DFT results

[r2SCAN] USi3 (Pm-3m): ε2 at 0.5 eV excluding the intraband (Drude) term = 32, ε2 at 0.75 eV excluding the intraband (Drude) term = 31, ε2 at 1 eV excluding the intraband (Drude) term = 65, ε2 at 1.25 eV excluding the intraband (Drude) term = 38, ε2 at 1.5 eV excluding the intraband (Drude) term = 33, ε2 at 2 eV excluding the intraband (Drude) term = 26
[r2SCAN] La3Ag4Al2 (No. 12): enthalpy of formation = -0.35 eV/atom